Within r²SCAN, the recoil ejection of Br from the surface of pristine Si(100) in the p(2×2) buckled-dimer reconstruction after an uptake of 8.5 Br atoms nm⁻² (PKA: outermost Br with 1 Br–Si bond to the surface, direction: outward normal, cell: 1.18 nm², temperature: 0 K) is found to have a length of the Br-Si bond anchoring it to the surface prior to recoil of 2.21 Å and a QTAIM charge of the kicked Br atom prior to the kick of -0.64 e.